DFT results

Crystal & Symmetry & Theory & Heat of formation [eV/atom] \\
\hline
Sr2PtO4 & Cmmm & MACE-MPA-0 (machine-learned potential) & -2.04 \\